Formula & Space group & Method & AlSiCN–InSiCN mixing energy (P3m1 endmembers as reference) [meV atom⁻¹] \\
\hline
trigonal Al2InSi3C3N3 & No. 157 & RPA@r2SCAN & -12.26 \\